Relaxed structures from a DFT study of F on O's site next to a vacancy of Hf in HfSiO4 (I41/amd)

They can include metastable forms, forms that only their symmetry keeps from distorting, and reference structures, such as a clean host or a free molecule. Many lattices were held, and may come from another functional. Learned potentials proposed many of the starting structures, and made any amorphous part.

A supercell with the defect (1 F, 29 Hf, 119 O and 30 Si atoms, net moment 1 μB), relaxed in HSE06:
179
Lattice="9.8718 3.2906 8.9562 3.2906 -9.8718 -8.9562 -3.2906 9.8718 -8.9562" pbc="T T T"
O -0.005 0.437 -16.699
Si 0.006 1.664 -15.649
O 1.225 -1.644 -15.23
O 1.212 1.668 -14.567
Hf 3.345 1.639 -14.242
O 3.345 -0.413 -13.746
O -0.011 3.737 -13.085
Si 3.312 -1.644 -12.687
Hf -0.005 1.656 -12.687
O 2.085 -4.929 -12.278
O 2.072 1.632 -12.27
O 4.555 1.7 -12.177
O 4.529 -1.656 -11.608
O 2.096 -1.642 -11.615
Si 3.297 -4.934 -11.199
Hf -0.02 4.93 -11.197
Si 3.211 1.644 -11.147
O 0.006 0.436 -10.778
O 7.189 2.678 -10.767
O -0.006 2.862 -10.78
O 6.514 0.187 -10.596
O 3.313 -6.14 -10.113
O 3.289 -3.724 -10.113
O 3.31 0.419 -10.111
O 3.247 2.872 -10.111
Hf 3.294 -8.201 -9.683
Hf 3.3 -1.67 -9.7
Si 6.664 1.458 -9.688
Si 0.005 1.648 -9.698
Hf 3.297 4.951 -9.703
O 1.234 -1.646 -9.332
O 5.401 4.813 -9.335
O -1.219 4.937 -9.295
O 1.208 4.954 -9.297
O 5.349 -1.795 -9.244
O 5.4 1.754 -8.705
O 5.365 -4.94 -8.613
O 1.234 1.659 -8.633
O -1.222 8.176 -8.599
O 7.813 1.521 -8.533
Hf 3.294 -4.937 -8.206
Si 6.573 -1.699 -8.183
Hf 3.308 1.652 -8.202
Si -0.003 4.938 -8.214
Si 6.593 4.902 -8.226
O 3.299 -7.005 -7.79
O 3.253 -2.865 -7.781
O 3.308 -0.436 -7.795
O 3.292 3.722 -7.798
O 3.316 6.148 -7.814
O 6.553 6.129 -7.15
O 6.589 -2.885 -7.078
O 6.533 -0.453 -7.138
O 0.002 3.725 -7.132
O 6.615 3.709 -7.116
O 0.002 6.149 -7.129
Hf 6.592 -4.958 -6.701
Si 3.286 -1.646 -6.706
Hf -0.012 1.649 -6.721
Hf 6.597 1.639 -6.706
Si 3.297 4.939 -6.724
Hf -0.005 8.22 -6.724
O 2.071 -4.949 -6.306
O 4.504 -4.932 -6.29
O 2.085 1.642 -6.316
O 4.51 1.637 -6.33
O 8.665 1.647 -6.264
O 2.071 8.201 -6.331
O 4.507 8.2 -6.324
O 4.495 -1.662 -5.619
O 2.083 -1.635 -5.603
O 8.653 -1.619 -5.639
O 2.083 4.948 -5.642
O 4.505 4.934 -5.635
O 8.655 4.969 -5.62
Si 3.288 8.141 -5.282
Si 3.281 -4.932 -5.223
Hf 6.579 -1.658 -5.22
Si 3.297 1.634 -5.236
Si 9.882 1.657 -5.196
Hf -0.001 4.936 -5.226
Hf 6.584 4.934 -5.222
O -0.035 0.439 -4.853
O 6.605 -6.18 -4.778
O 6.576 -3.738 -4.796
O 6.571 0.428 -4.814
O 0.017 2.862 -4.82
O 6.576 2.854 -4.807
O 0.015 7.022 -4.82
O 6.574 7.018 -4.816
F 3.276 9.409 -4.274
O 9.883 -3.644 -4.179
O 3.29 0.417 -4.156
O 3.304 2.847 -4.156
O 3.252 -3.712 -4.146
O 9.881 0.445 -4.122
O 9.879 2.874 -4.128
O 3.289 7.015 -4.136
Si 6.577 -4.947 -3.717
Hf 3.265 -1.65 -3.733
Hf 9.87 -1.629 -3.729
Si 0.009 1.635 -3.749
Si 6.578 1.639 -3.723
Hf 3.296 4.91 -3.733
Si 6.555 8.248 -3.744
O 0.783 -1.637 -3.373
O 5.324 -1.65 -3.315
O 7.767 -1.638 -3.33
O 1.222 4.939 -3.323
O 5.366 4.932 -3.319
O 7.791 4.937 -3.315
O 5.349 -4.935 -2.651
O 1.229 1.62 -2.676
O 7.796 1.643 -2.65
O 5.333 8.249 -2.666
O 7.764 8.25 -2.652
O 7.774 -4.928 -2.62
O 5.36 1.631 -2.648
Hf 9.901 -4.93 -2.33
Si 6.557 -1.641 -2.249
Hf 3.287 1.632 -2.241
Hf 9.875 1.648 -2.242
Si 6.578 4.938 -2.232
Hf 3.289 8.151 -2.161
O 3.215 -2.854 -1.856
O 9.864 -2.867 -1.85
O 3.204 -0.458 -1.851
O 9.877 -0.438 -1.824
O 3.287 3.692 -1.827
O 3.3 6.094 -1.825
O 6.57 -2.853 -1.166
O 6.568 -0.43 -1.169
O 6.578 3.721 -1.156
O 6.575 6.155 -1.156
O 6.483 10.32 -1.121
Si 3.252 -1.659 -0.751
Si 9.876 -1.664 -0.758
Hf 6.584 1.65 -0.714
Si 3.29 4.893 -0.732
Hf 6.572 8.227 -0.733
O 2.074 1.649 -0.355
O 8.676 1.64 -0.354
O 11.107 -4.934 -0.331
O 4.495 1.615 -0.332
O 4.51 8.12 -0.29
O 8.66 -1.658 0.321
O 11.092 -1.682 0.322
O 4.49 -1.645 0.302
O 4.501 4.905 0.348
O 8.667 4.937 0.342
Hf 6.58 -1.618 0.712
Si 3.273 1.632 0.739
Si 9.899 1.638 0.706
Hf 6.583 4.914 0.769
Hf 6.592 11.519 0.813
O 6.611 0.424 1.146
O 6.605 2.846 1.151
O 6.597 7.006 1.17
O 6.597 9.432 1.166
O 3.207 0.402 1.796
O 9.949 0.411 1.767
O 3.226 2.857 1.805
O 9.945 2.865 1.768
Hf 9.877 -1.664 2.221
Si 6.587 8.22 2.247
Si 6.59 1.637 2.286
O 5.368 4.937 2.653
O 7.787 4.936 2.654
O 5.24 1.616 3.126
O 7.908 1.626 3.199
O 7.802 8.25 3.325
Hf 9.832 1.652 3.595
Si 6.575 4.939 3.758
O 9.813 -0.427 4.11
O 6.543 3.841 4.911
O 8.122 2.032 6.235
O 8.694 4.965 6.316
Si 9.672 1.73 6.852
O 9.941 2.89 7.93
